{"formula": "ZrNb2N", "sg": "P4/nmm", "xc": "PET-OMat-S (machine-learned potential)", "V/N [A^3/atom]": 15.6}
{"formula": "Sc2TaCo", "sg": "Imm2", "case": "-1% biaxial strain in the (010) plane", "xc": "PET-OMAD-S (machine-learned potential)", "V/N [A^3/atom]": 17.3}
{"formula": "HfTi2Cu4Si4", "sg": "Imm2", "case": "under biaxial strain of -1% in the (010) plane", "xc": "CHGNet 0.3.0 (machine-learned potential)", "V/N [A^3/atom]": 13.9}
{"formula": "C4Se6", "sg": "P21/c", "case": "at 2 GPa", "xc": "r2SCAN+D3(BJ)", "V/N [A^3/atom]": 19.8}